Calculated properties

V_O near the Al2O3/InP(001) interface (In-terminated InP), 5.8 Å into the amorphous Al2O3 from interface 2, the lower cation-terminated (001) face of InP against Al2O3, at a site bonded to 3 Al / HSE06 (remark: one site in one model; this method missed its lab check) / isotropic hyperfine coupling constant A_iso of the 27Al nucleus with the most spin density, charge state +1 456.3 MHz